First-principles data

| crystal | case | theory | remark | energy of the initial state relative to the neutral site alone and H2 in the gas [eV] | energy of the transition state relative to the neutral site alone and H2 in the gas [eV] |
|---|---|---|---|---|---|
| vacant O site near the junction of HfSiO4 with the (001) surface of Si | 2.7 Å into the amorphous HfSiO4 from interface 1, the upper (001) face of Si against HfSiO4, total charge 0, reaction: the O vacancy + H2 → 2 H on its cations | RPBE | one path at one site in one model; not checked against measurements | 0.48 | 1.23 |